Computed values

At the PBEsol + Landauer transport level, the Co-doped Σ5 (001) twist grain boundary of fcc Cu (substitutional (Cu replaced), solute loading 3.13 atoms per nm²) (remark: the same calculation in r2SCAN missed its lab check on pure metals' clean boundaries; the functionals differ widely on the added resistance; what a magnetic solute adds depends strongly on the functional; may not be converged) shows a specific resistance of one spin channel alone (spin up) of 0.336 fΩ m² and a specific resistance of one spin channel alone (spin down) of 1.33 fΩ m².
At the LDA + Landauer transport level, the Mn-decorated Σ9 (221)[1-10] symmetric tilt grain boundary in bcc Mo (substitutional (Mo replaced), solute loading 1.12 atoms per nm²) (remark: the same calculation in r2SCAN missed its lab check on pure metals' clean boundaries; what a magnetic solute adds depends strongly on the functional; the functionals differ on the solute's moment; may not be converged; its magnetic state is unsure) shows a specific resistance of one spin channel alone (spin up) of 1.61 fΩ m² and a specific resistance of one spin channel alone (spin down) of 1.61 fΩ m².
At the r2SCAN + Landauer transport level, substitutional Mn on the Co sublattice at the Σ3 (112)[1-10] symmetric tilt boundary in fluorite CoSi2 (areal solute density 0.96 atoms/nm²) (remark: this method missed its lab check on pure metals' clean boundaries; what a magnetic solute adds depends strongly on the functional; may not be converged) shows a specific resistance of one spin channel alone (spin up) of 3.82 fΩ m² and a specific resistance of one spin channel alone (spin down) of 3.70 fΩ m².
According to PBEsol + Landauer transport, the Mn_Ni substitutional defect at the (111) twin boundary of MnP-type NiSi (areal solute density 2.63 atoms/nm²) (remark: the same calculation in r2SCAN missed its lab check on pure metals' clean boundaries; what a magnetic solute adds depends strongly on the functional; may not be converged) has a specific resistance of one spin channel alone (spin up) of 3.15 fΩ m² and a specific resistance of one spin channel alone (spin down) of 3.89 fΩ m².